Simulation summary

With WC, we obtain for Pt4Cu intermetallic (I4/mmm) a density of states within about 0.2 eV of the Fermi level of 1.507 states/eV per atom.